crystal	space group	case	theory	remark	result
Au1 Ge2 La1 Pd1	No. 119	-	r²SCAN	-	heat of formation -0.8 eV per atom
Lu2S2Te	Immm	-	PET-OMat-S (machine-learned potential)	-	frequency of the lowest Γ-point optical mode (negative values denote imaginary frequencies) 34.62 cm-1
HfVInN	P-3m1	on the lattice of HfTiInN	HSE	-	calculated E_gap 0.0 eV
Ga1 Ni4 Y1	No. 65	-	GAM	-	heat of formation -0.4 eV per atom
Ba1 Ga1 Pt1 Sn2	No. 44	-	LDA	doubtful: it includes the strain energy of another functional's geometry	heat of formation -0.7 eV per atom
Cs2 In1 S4 Sc1	No. 164	at the lattice parameters of Rb2InScS4	r2SCAN0	-	calculated E_gap 3.8 eV
RuCuIr2	Fm-3m	-	GGA-PBEsol	-	cell volume per atom 14 Å3/atom
Ge3 Si1 Sn2 Sr4	No. 8	-	PET-OMat-S (machine-learned potential)	-	incompressibility 37 GPa
Hf1 P3 Y2	No. 164	-	GGA-PBEsol	-	incompressibility 111 GPa
Cs2 Ni1 O2	No. 139	-	HSE	-	cell volume per atom 27 Å3/atom
TlAlMo2O8	P-3m1	-	HSE06+BSE	-	ground-state direct-exciton binding energy 2.006 eV; photon energy of the first optically allowed exciton resonance 3.817 eV; real part of the complex refractive index at 589 nm with excitonic effects 2.010
Cu2 Hg1 S4 Sn1	No. 121	+1% [110] uniaxial strain	HISS	-	cell volume per atom 21 Å3/atom
Nb1 O5 V1	No. 129	-	rVV10	-	calculated E_gap 1.2 eV
Ba1 Mn2 Sn2	No. 139	-	LDA	-	magnetic moment 0.0 μB per atom
Br1 Cl3 I8	No. 1	biaxial ε_∥ = -1.5%, (100) plane	r2SCAN+D3(BJ)	-	maximum first-shell I–neighbour separation r_max 3.630 Å; strain perpendicular to the (100) plane 1.199 %
Al3 Ga1 P3 Sb1	No. 25	-	GW (G0W0@r2SCAN)	-	calculated lowest direct band-gap energy E_dir 1.726 eV
Al1 Bi2 In1	No. 115	-	HISS+SOC	doubtful: so small a gap may close between the k-points	calculated E_gap 0.1 eV
H1 In1 S2	No. 160	-	GGA-PBEsol	without LO-TO splitting	highest optical phonon frequency at Γ 1804 cm-1
N2 O1 Zr2	No. 139	-	LDA	-	cell volume per atom 17 Å3/atom
Au4 Cs2 K1 Rb1 Se4	No. 44	+1% [100] uniaxial strain	MACE-MPA-0 (machine-learned potential)	doubtful: it relaxed to a cell whose proportions differ from the given one's by over 8%	cell volume per atom 38 Å3/atom
Ag3 Ca1 Ga2	No. 65	biaxial ε_∥ = -1%, (001) plane	HSE	-	density of electronic states g(E) within roughly 0.2 eV on either side of the Fermi level 0.262 states/eV per atom; strain energy E_s 1.700 meV/atom; average in-plane normal stress (+ tensile, − compressive) -1.421 GPa
F6 Mn1 Tl1	No. 148	-	r2SCAN+rVV10	-	cell volume per atom 13 Å3/atom
Au1 Rh3	No. 187	-	GGA-PBEsol	-	cell volume per atom 14 Å3/atom
Hf1 Mg2 O4	No. 12	-	r²SCAN	-	polycrystalline shear modulus in the Voigt-Reuss-Hill approximation 66.38 GPa; VRH-averaged elastic modulus E 173.2 GPa; Poisson's ratio (Hill) 0.304; speed of sound (longitudinal, polycrystalline) 6.572 km s⁻¹; isotropic aggregate V_S 3.484 km s⁻¹